Simulation summary

crystal & symmetry & case & method & remark & result \\
\hline
HfIrGe & Pnma & neutral Ir interstitial, 24-atom cell, from the pure elements & PET-OMAD-S (machine-learned potential) & - & defect formation energy 4.35 eV \\
GeBi$_2$Te$_4$ & R-3m, rhombohedral & substitutional W impurity at the Bi site, substituted fraction x = 1/8 & LDA & doubtful: it includes the strain energy of another functional's geometry & energy of substitution 2.70 eV \\
MnRh2Sb & I4/mmm & (100) surface, 6.1 Å film & r2SCAN & - & E$_{vac}$ − E$_F$ 4.42 eV \\
SrIn$_2$SnO$_6$ & - & (11-20) film, ≈11-Å-thick layer with the outermost O substituted by Se, indices in the ordered crystal's lattice basis & PBEsol & - & average nearest-neighbor distance 2.167 Å; geometric thickness (center to center of the outermost atoms) 12.10 Å; separation between a replacement atom and the closest atom in the rest of the thin film 2.533 Å \\
Fe$_4$Pt$_3$Pd & P4/mmm, tetragonal & neutral H at an interstitial site, 32-site supercell & r2SCAN+rVV10 & - & mean density of states in a window of roughly ±0.4 eV centred on E$_F$ 0.587 states/eV per atom; spin polarisation in the vicinity of the Fermi level -55.66 %; net spin magnetic moment per cell 56.63 Bohr magnetons; highest spin magnetic moment among all atomic sites 3.285 Bohr magnetons \\
Zn$_6$Se$_5$Te (10-10) surface & P31m, trigonal & 18.1 Å slab & OFR2 & - & EA 3.84 eV \\
Ti$_2$MoAlC$_2$ & P6$_3$mc, hexagonal & neutral Al antisite on the Ti site (3-fold site), 48-site supercell & PBEsol & - & mean density of states in a window of roughly ±0.4 eV centred on E$_F$ 0.342 states/eV per atom \\
Sc$_2$Ag$_2$SnS$_6$ (010) surface & C2/m, monoclinic & 11.2 Å slab & HSE06 & - & computed electronic band gap 1.87 eV \\
Mn$_3$Co (110) surface & P4/mmm, tetragonal & 7.9 Å slab & PBEsol & doubtful & average nearest-neighbor distance 2.376 Å; vertical distance between the film's topmost and bottommost nuclei 6.120 Å; shortest interatomic distance d$_{min}$ 2.326 Å \\
Ti$_2$Cu$_3$Al (100) surface & Cmmm, orthorhombic & 6.2 Å slab & r2SCAN & doubtful & E$_{vac}$ − E$_F$ 4.26 eV \\
Ti2Ir2CoCuAl2 & P-4m2 & neutral Co-on-Ir antisite (site 1 of 2), 32-atom cell, from the pure elements & r2SCAN & - & defect formation energy 1.17 eV \\
Ti6As2O & C2/m & - & PBEsol & - & θ$_D$ from the mean sound velocity 510.5 K \\